According to r2SCAN+rVV10, acetic acid adsorbed on Si(100)-(2×1), with one NH2 and one H on each dimer, and every NH2 on the same side of the row (molecular adsorption, coverage 0.85 nm⁻²) (remark: at best metastable, as a reacted form is lower in r2SCAN+rVV10) has an adsorbate net charge from Bader analysis of -0.08 e and an adsorption-induced vacuum level shift of -0.10 eV.
At the LAK ΔSCF on r2SCAN geometries level, a hydroxyl's O at interstitial H (charge +1) in low-density a-InGaZnO4 (ρ = 4.75 g/cm³) (remark: a learned potential made the glass; some sites aren't minima in HSE06; some sites include a lasting rearrangement of the glass) shows a 1-standard-deviation spread of the O 1s XPS chemical shift over 32 sites of 0.33 eV.
At the rev-vdW-DF2//r2SCAN+rVV10 level, isobutene adsorbed on α-cristobalite SiO2(101) with 4.9 single silanols per nm² (molecular adsorption, coverage 0.61 nm⁻²) (remark: the same calculation in r2SCAN+rVV10 missed its lab check) shows a ΔE_ads (negative means binding) of -0.49 eV.
At the HISS level, O vacancy with added F near the amorphous SiO2/amorphous InGaZnO4 interface (model 2) (d_int = 0.5 Å (in a-SiO2, from interface #2)) (remark: one site in one model; includes a wider rearrangement of the stack; not checked against measurements) shows an energy change on passivation, atoms exchanged with F2 molecules, Fermi level at midgap of amorphous InGaZnO4 (negative if exothermic) of -4.35 eV and a DFT reaction energy of HF passivation with 1/2 H2 by-product, E_F at mid-gap in amorphous InGaZnO4 (negative values exothermic) of -1.31 eV.
According to r2SCAN+rVV10, an N atom (bonded to 2 C and Hf, and to Hf of the surface) of intact adsorbed HfCp(NMe2)3 on amorphous HfO2 with a surface OH density of 6.7 nm⁻² (surface concentration Γ = 0.84 nm⁻²) (remark: one small patch, and a learned potential made the glass; at best metastable, as a reacted form is lower; a bond of the surface opens) has a minimum bond distance r_min(N–C) of 1.47 Å, a maximum N–C bond length of 1.48 Å, a d(N–Hf) of 2.30 Å, a bond length between adsorbate N and surface Hf of 2.33 Å and a vertical position with respect to the top non-H surface atom prior to adsorption of 0.8 Å.
According to r2SCAN, a freestanding 3.1 nm thick membrane with (111) surface orientation, made of copper (Cu) in #225 (15 atomic planes, ordered array of 9 F adatoms per nm² on the upper surface, at 300 K, current flow in the [10-1] direction) (remark: not checked against measurements) has a ballistic electrical conductance per unit transverse length of 35.9 G₀/nm, a G_ballistic/A of 0.899 ×10¹⁵ S/m², a ballistic G/A as a fraction of the bulk value of 0.765, a bulk-normalized conductivity (CRTA, same τ as bulk) of 0.621 and a ballistic conductance normalized to the clean-film value in the same crystallographic direction of 0.771.
According to RPBE//rev-vdW-DF2, dissociation of adsorbed C2H2 into 2 adsorbed CH on Ru(0001) at an O precoverage of 3.9 nm⁻² (A = 1.02 nm²) has an activation barrier relative to the adsorbed reactant of 0.89 eV, a reverse reaction barrier with respect to separately adsorbed products of 0.83 eV and an E_TS(covered) − E_TS(clean), both relative to the gas phase of 0.65 eV.
According to ωB97M-V//ωB97X-D3(BJ), the gas-phase electron-impact dissociative ionization e + MoI3 → MoI2⁺ + I + 2e (remark: not checked against measurements; includes a large, rough spin-orbit shift) has a thermochemical reaction threshold ΔE(0 K) of 10.71 eV.